DFT results

According to optB88-vdW//rev-vdW-DF2, Ir(c-C(CH$_2$)CHCHCHCH)* → Ir* + c-C(CH$_2$)CHCHCHCH* on Ir(211) (remark: this method puts whole depositions too far uphill) has a reaction energy (each species adsorbed separately) of 0.39 eV.